- BaSb2Te4 [#63]: r2SCAN+rVV10 electron effective mass along [100] 0.12 m_0, effective electron mass in the b direction 0.19 m_0, electron effective mass along c 0.43 m_0